The (110) surface of ScPdNiGa (F-43m) (10.9 Å film) was studied in r2SCAN, where its average nearest-neighbor distance equals 2.589 Å, its slab thickness between the outermost nuclei equals 8.970 Å and its minimum nearest-neighbour distance equals 2.493 Å.